DFT results

formula & space group & functional & lowest optical phonon at the zone centre (negative if imaginary) [cm⁻¹] \\
\hline
ZrIr2In & Fm-3m & PET-OMAD-S (machine-learned potential) & 104.8 \\